Calculated properties

Compound; Symmetry; Case; Functional; Result
CsAgOsO4; I-4; on the lattice of CsNaOsO4; r2SCAN; wavenumber of the lowest-lying optical phonon at the Brillouin zone centre (negative if imaginary) 50.04 1/cm
trigonal K3Ta2SbO9; P-3m1, #164; -; MACE-MPA-0 (machine-learned potential); mean atomic volume 13.0 Å³/atom